Calculated properties

LaYSc2O6 (space group I-42m), +1.5% biaxial strain in the (110) plane, other dimensions held; PBEsol; average distance from each atom to its closest neighbor 2.136 Å; shortest O nearest-neighbour distance 2.032 Å; longest O bond length in the first coordination shell 2.106 Å
Ga₄NPAs₂ (space group I4̄); HSE06@PBE; computed E_gap 1.18 eV